formula, symmetry, case, theory, remark, result
dissociation of an isolated GaH2(AsH3) molecule into GaH(AsH3) and H⁻ upon capture of a free electron, -, -, r2SCAN-D4//ωB97X-D3(BJ), not checked against measurements, thermochemical threshold energy at 0 K 1.36 eV
4H-SiC, -, "Cl–vacancy defect pair (ClC–VC), 4H polytype, charge +2, spin 1/2, on the quasi-cubic site of C and the quasi-cubic site of C, about C1 symmetry, nucleus: Cl with 3 Si at 2.23 to 2.29 Å, part of the defect, 3.59 Å from the atom with the most spin", HSE06 hybrid DFT, the isotropic part lacks core polarization; in a test radical the isotropic part was over 25% off the all-electron value, principal ³⁵Cl hyperfine value (smallest in size) -7.20 MHz; principal ³⁵Cl hyperfine value (middle in size) -7.43 MHz; principal ³⁵Cl hyperfine value (largest in size) -8.72 MHz
amorphous SiO2 surface bearing 4.1 OH groups per nm², -, "reaction O-H* + HfCl4 → O-HfCl3* + HCl at a full inhibitor layer of butyl(dimethylamino)dimethylsilane (bound by SiMe2(nBu)(NMe2) + H* → SiC6H15* + C2H7N; 2.1 per nm²), 1.45 nm² cell", r2SCAN+rVV10, an unconfirmed saddle; one patch of a glass that a learned potential made; the slab has a lower form, Bader charge of the reacting O atom at the transition state -1.49 e; Bader charge of the reacting H atom at the transition state 0.47 e; Bader charge of the reacting Hf atom at the transition state 2.49 e; Bader charge of the reacting Cl atom at the transition state -0.47 e
dissociation of an isolated ScCl3(C2H4) molecule into ScCl2(C2H4) and Cl⁻ upon capture of a free electron, -, -, B2GP-PLYP-D3(BJ)//ωB97X-D3(BJ), not checked against measurements, thermochemical threshold energy at 0 K 1.11 eV
amorphous Ta2O5 with 4.7 OH per nm², -, "C atom (in C2H6Al; bonded to 3 H and Al; one of 2 alike) of the adsorbed product of the step O-H* + AlMe3 → O-AlMe2* + CH4, coverage 0.79 per nm²", r2SCAN ΔSCF on r2SCAN+rVV10 geometries, "its lab check passed, but had no case like this; one small patch, and a learned potential made the glass; the surface is metastable, as it has a lower form; the product may have lower forms", "core-level C 1s binding energy (from the vacuum level of the adsorbate-free surface, calibrated to one measured line) 287.40 eV"
CuInP2S6-type monolayer CuInP2S6, -, "relaxed from a polar start, dipole pointing up", PBEsol with spin-orbit coupling, not checked against measurements; another form is lower than the polar one, valence band maximum relative to the vacuum above (at Γ) -5.797 eV; conduction band minimum relative to the vacuum above (at Γ) -4.097 eV
alpha-Al2O3, No. 167, "P dopant on an O site (PO), charge 0, spin 1/2, about C2 symmetry, nucleus: O with 4 Al at 1.85 to 1.95 Å, 2.95 Å from the atom with the most spin, mean of 2 alike", PBEsol on HSE06 geometries, -, isotropic ¹⁷O hyperfine coupling a -6.74 MHz; axial ¹⁷O hyperfine coupling b (A∥ = a + 2b) -2.51 MHz; quadrupole coupling eQVzz/h of ¹⁷O -2.33 MHz; net spin on the atom (in its Voronoi cell) 0.017 electrons
individual Cu adatom on Ru(0001) in the presence of 0.25 ML of coadsorbed N, -, -, DFT (PBEsol), the same calculation in r2SCAN+rVV10 missed its lab check on metal adatoms; the added element's arrangement is assumed, adsorption energy from the free atom (negative if bound) -3.185 eV
diamond cubic Si, No. 227, "C–O defect pair (C(i)–O(i)), charge +1, spin 1/2, about Cs symmetry, nucleus: Si with 4 Si at 2.33 to 2.36 Å, 3.16 Å from the atom with the most spin, mean of 2 alike", DD-PBE0 on HSE06 geometries, sensitive to the k-mesh, net spin on the atom (in its Voronoi cell) 0.039 electrons
gas-phase reaction MoCl5(NHtBu) → MoCl5 + NHtBu, -, -, a collision-limit estimate on ωB97M(2)//PBE0-D3(BJ), not checked against measurements, log10 of an upper bound on the high-pressure rate constant in s⁻¹ (200 °C) 1.9; log10 of an upper bound on the high-pressure rate constant in s⁻¹ (300 °C) 5.1; log10 of an upper bound on the high-pressure rate constant in s⁻¹ (400 °C) 7.3
low-density amorphous InGaZnO4 (4.75 g/cm³), -, "In atom (neighbours O at 2.05, 2.07, 2.10, 2.18 and 2.28 Å; nearest metal Zn at 3.00 Å; 3.04 Å from the defect) at interstitial H (charge 0; as H on metal; nearest metals Zn at 1.7 Å, In at 2.6 Å, In at 2.8 Å, In at 3.0 Å and Ga at 3.2 Å)", LAK on r2SCAN geometries, a learned potential made the glass; the structure isn't a minimum in HSE06; this form is never the stable one in HSE06, net s spin on the atom (in its PAW sphere) -0.001 electrons; net p spin on the atom (in its PAW sphere) -0.002 electrons; net d spin on the atom (in its PAW sphere) 0.000 electrons
additional ruthenium atom in the amorphous Ga2O3 matrix, -, "charge +3, Fermi level at mid-gap, mean over cells' lowest sites", r2SCAN meta-GGA, not checked against measurements; a learned potential made the glass, solution energy (against bulk Ru) 0.10 eV; solution energy (against a free Ru atom) -6.17 eV
Pd13Tl9, No. 164, r2SCAN structure, r2SCAN + Boltzmann transport with a constant mean free path, not checked against measurements, "transverse orbital magnetoresistance Δρ/ρ (averaged over three axes, with field times mean free path at 100 T nm) 7.5 %; transverse orbital magnetoresistance Δρ/ρ (averaged over three axes, with field times mean free path at 1000 T nm) 110 %; longitudinal orbital magnetoresistance Δρ/ρ (averaged over three axes, with field times mean free path at 100 T nm) 4.1 %; longitudinal orbital magnetoresistance Δρ/ρ (averaged over three axes, with field times mean free path at 1000 T nm) 41 %"
Mo(PhEt)2 adsorbed on Mo(110) precovered with 4.6 CN per nm², -, "1.75 nm² cell, PhEt: ethylbenzene", r2SCAN+rVV10//rev-vdW-DF2, the same calculation in rev-vdW-DF2 missed its lab check on clean surfaces, adsorption energy (negative if bound) -1.96 eV; change in adsorption energy from the clean surface (positive if weaker) 0.55 eV
Si-doped monoclinic ZrO2 (P21/c) with 3.12% of cation sites substituted, -, "stress-free, one quasi-random Zr31SiO64 cell", r2SCAN+rVV10, -, density 5.749 g/cm³; effective polar phonon frequency 355 cm-1
the reaction Ru(EtCp)2* → Ru(EtCp)* + (EtCp)* on Ru/Si-terminated CsCl-type RuSi(110), -, -, rev-vdW-DF2, the saddle is mainly another motion than the bond's breaking, Ru-C distance in the transition state (breaking bond) 2.28 Å; magnitude of the transition state's imaginary frequency (rigid slab) 133 cm-1; net Bader charge on the adsorbate in the transition state 0.12 e; zero-point correction to the forward barrier -0.13 eV
amorphous In-Ga-O with In:Ga = 2:1, -, "In atom (bonded to 5 O; 2.90 Å from the defect) at interstitial H (charge +1; as a hydroxyl; nearest metals Ga at 2.5 Å, Ga at 2.6 Å, In at 2.7 Å, In at 2.8 Å and In at 2.9 Å)", r2SCAN meta-GGA, "not checked against measurements; a learned potential made the glass; without the cell's charged background, about 0.2 eV higher per unit of positive charge; with the core hole its sign may differ", initial-state In 1s binding-energy shift (relative to its element's mean in the defect-free film) -0.38 eV; initial-state In 1s binding-energy shift (relative to the same atom without the defect) -0.12 eV
ordered Sc0.125Al0.875N, No. 8, "Ge dopant on a Sc site (GeSc), an ordered alloy", HSE06 hybrid DFT, this charge state isn't settled, "distance from the Ge atom to its nearest neighbour, N (charge +1) 1.86 Å; displacement of the Ge atom from the lattice site (charge +1) 0.05 Å; distance from the Ge atom to its nearest neighbour, N (charge -1) 1.97 Å; displacement of the Ge atom from the lattice site (charge -1) 0.09 Å"
gas-phase dissociative ionization e⁻ + InMe3(NHMe2) → InMe2(NHMe2) + CH3⁺ + 2 e⁻, -, -, ωB97M-V//ωB97X-D3(BJ), not checked against measurements, thermochemical threshold energy at 0 K 12.62 eV
AlN(10-10) passivated with one NH2 group on every outermost Al and one H atom on every outermost N, -, "band of the rock of NH2 bonded to Al (mixed with the Al-N stretch of NH2 bonded to Al; 4 modes per cell) at the reacting site before the step N-H* + Hf(NMe2)4 → N-Hf(NMe2)3* + HNMe2, 0.9 nm² cell", r2SCAN+rVV10, "less sure, as it couples to atoms that were held", harmonic wavenumber of the band's lowest mode 724 cm-1; harmonic wavenumber of the band's highest mode 754 cm-1; harmonic wavenumber (as seen by a field normal to the surface) 735 cm-1; harmonic wavenumber (as seen by a field parallel to the surface) 725 cm-1
"o-HfO2 (Pca2₁, polar) with 1.56% of O sites vacant and uncompensated", -, "(001) film at -2% biaxial strain, Hf32O63 cell, lowest unconstrained path found for polarization reversal in 32 formula units", r2SCAN meta-GGA, not checked against measurements; a path that begins at a vacancy wasn't tried, switching barrier 34.0 meV per formula unit
Ta((CH3)3CN)(HN(CH3)2)(N(CH3)2)2(NH) adsorbed on N-terminated ε-TaN(10-11), -, -, RPBE//rev-vdW-DF2, the same calculation in rev-vdW-DF2 missed its lab check, "formation energy (against Ta(s), CH4(g), NH3(g) and H2(g)) 8.61 eV"
the reaction CH2CC* + O* → CHCC* + OH* on Co(0001), -, -, rev-vdW-DF2, not checked against measurements, reaction energy (each species adsorbed separately) 0.43 eV
bare W(110) substrate, -, "ordered monolayer of the amine C10H6F17N (R-NH2 → RNH2*, R = 1H,1H,2H,2H-perfluorodecyl), 2.36 molecules per nm², 1 per cell", optB88-vdW on rev-vdW-DF2 geometries, this kind of calculation missed its lab check; such changes were mostly too negative; noisy by about 0.05 eV, change in work function on coating -1.28 eV